Computed values

Crystal  Space group  Case  Method  Remark  Surface energy [J/m2]
orthorhombic Pd3CdH2 (021)  No. 65  -  DFT-r2SCAN  -  0.67
B20 osmium monosilicide (100)  -  -  DFT-r2SCAN  -  2.41
monoclinic Y2CdSe4 (010)  No. 13  -  r²SCAN+rVV10  -  0.29
Ac3Pd2As2  R-3m  (10-17) surface  DFT-r2SCAN  -  0.71
hexagonal BaPt (10-12)  No. 194  -  r²SCAN+rVV10  -  0.86
L12 YIn3 (100)  -  -  r²SCAN+rVV10  -  1.03
cubic CsBaAs (331)  No. 216  -  r²SCAN+rVV10  may be polar  0.31
Ba2Pt  Pnnm  (101) surface  DFT-PBE  -  0.45